polar orthorhombic (Pca21) HfO2 with Y on 6.25% of the cation sites and F on 3.12% of the anion sites, σ = 0, one Hf30Y2O62F2 SQS supercell, coherent polarization reversal with polar/spacer layer exchange; HSE06 on r²SCAN+rVV10 geometries (remark: another path to the same state is lower); calculated VBM–CBM gap (at the transition state) 6.57 eV